First-principles data

YSbO2F2 in P-4m2 / r2SCAN / energy at which optical absorption first reaches 10 per micrometre: 3.508 eV / reflectance R at λ = 589 nm: 16.13 % / refractive index n (λ = 589 nm): 2.342 / extinction coefficient at 589 nm: 0.000 / refractive index n (λ = 193 nm): 2.253